Computed values

## monoclinic YScSi2O7 (C2, #5), Fe atom occupying a Si lattice site (Fe_Si), 1/6 substitution
PBE results
total spin moment ms of the cell: 4 μ_B
maximum spin magnetic moment on a single atom: 2.704 μ_B

## NaCl-type barium sulfide
PET-MAD-S 1.6 (machine-learned potential) results
Γ-point frequency of the computational cell's topmost phonon branch: 180.0 1/cm

## trigonal Cd2PI(11-20) surface (P3m1, #156), 4.3 Å thick
PBE results
remark: doubtful: it includes the strain energy of another functional's geometry
surface energy per unit area: 0.2 J m-2

## PtNiAl2 (I4/mmm), neutral Ni-on-Al antisite (site 2 of 2), 32-atom cell
r2SCAN results
average outward relaxation of the first-neighbor shell around the defect: -0.012 angstrom
maximum host-atom displacement: 0.047 angstrom